DFT results

According to DFT (PBEsol), a (100) slab of Ba2CdP2 [Cmc21] (6.7-Å-thick slab) has an electron affinity of 2.65 eV.
At the r2SCAN meta-GGA level, Sn incorporated on the Al sublattice (SnAl) in NbRu2Al [Fm-3m] (1 out of 8) shows a substitution energy of 1.72 eV.
At the HSE06 hybrid DFT level, Sc6Cu4AlIn [I4/mmm] shows a calculated band gap of 0.00 eV.
According to DFT (PBEsol), BeGeSb2 [I-42d] (remark: without LO-TO splitting) has a highest zone-center phonon of 502 cm-1.
According to r2SCAN meta-GGA, BaMnFeP2 [I-4m2] has a density of states within about 0.2 eV of the Fermi level of 0.607 states/eV per atom, a spin polarisation near the Fermi level of 11.92 % and a largest spin moment on one atom of 3.222 μB.
According to r2SCAN+rVV10, a two-dimensional (2D) nanosheet of TiMo2S3Se3 [Cm] (2L) (remark: doubtful) has an electron affinity of 5.68 eV.
At the r2SCAN+rVV10 level, the (10-10) surface of Ti2Co3Si [P63/mmc] (12.4 Å film) (remark: doubtful: it includes the strain energy of another functional's geometry) shows a surface energy of 3.17 J/m2.
At the BEEF-vdW level, Sr2Au4Ge3As [C222] shows a density of states within about 0.4 eV of the Fermi level of 0.385 states/eV per atom.
According to PET-MAD-S 1.6 (machine-learned potential), the neutral Ge vacancy (VGe) (site 4 of 8) in TaMo2RuGe8 [Pm] (24-atom simulation cell, with respect to the elemental phases) has a formation energy of 2.37 eV.
According to HSE06 hybrid DFT, Sr7H12Br2 [P-6] has a calculated widest gap near the Fermi level of 4.787 eV and a calculated gap between filled and empty levels of 4.787 eV.
According to DFT (PBEsol), Al incorporated on the In sublattice (AlIn) (next to 1 P and 3 Sb) in InGaPSb [Cm] (1 out of 9) has a substitution energy of -0.43 eV.
At the HSE06 hybrid DFT level, a neutral Te vacancy (site 1 of 4) in Cd6SSeTe4 [P3m1] (36-atom cell) shows a calculated widest gap near the Fermi level of 1.119 eV and a calculated gap between filled and empty levels of 1.119 eV.
At the HSE06 hybrid DFT level, the (010) surface of IrCo5 [Cm] (5.1 Å film) shows a calculated band gap of 0.00 eV.
At the LAK level, Sn2BO3Br [P321] shows a hole mass (harmonic mean over directions) of 1.154 m_e.
At the DFT (PBEsol) level, YHfNi2Al4 [Amm2] (remark: without LO-TO splitting) shows a highest zone-center phonon of 405 cm-1.
According to r2SCAN meta-GGA, YNi4Sn6 [I-42m] has a density of 8.054 g/cm³, a mean distance to the nearest neighbour of 2.585 Å, a lattice constant a of 6.765 Å, a lattice constant c of 9.334 Å and a mean distance from Ni to its 8 nearest neighbours of 2.641 Å.
At the DFT (PBEsol) level, a (110) slab of Ti4IrAu [P4/mmm] (8.6-Å-thick slab) shows a density of states within about 0.2 eV of the Fermi level of 1.213 states/eV per atom.
At the r2SCAN+SOC level, W incorporated on the Ta sublattice (WTa) (site 3 of 3) in Ta5CN4 [P-6m2] (20% W doping) shows a density of states within about 0.4 eV of the Fermi level of 0.230 states/eV per atom.
According to WC, a (110) slab of Mg4ZrZn5 [P4/mmm] (6.8-Å-thick slab) (remark: doubtful: it includes the strain energy of another functional's geometry) has a surface energy of 1.16 J/m2.
According to MACE-MPA-0 (machine-learned potential), BaSr4Ca8 [C2/m] has a formation energy of 0.02 eV/atom.
At the v2-sregTM level, a (100) slab of TaRuCo2 [I4/mmm] (5.5-Å-thick slab) shows a density of states within about 0.2 eV of the Fermi level of 1.461 states/eV per atom.
According to HISS, neutral H in an interstitial position (H(i)) in Mg2Ag3In [Cmmm] (36-atom supercell) has a density of states within about 0.4 eV of the Fermi level of 0.172 states/eV per atom.
According to mTASK, a (001) slab of CsLiCl2 [P4/nmm] (9.4-Å-thick slab) (remark: doubtful: the cell, or its vacuum, may be too small for this result) has a calculated smallest direct gap of 6.609 eV.
At the r2SCAN meta-GGA level, a (010) slab of CsH2N [P21/m] (10.4-Å-thick slab) shows a calculated smallest direct gap of 2.287 eV.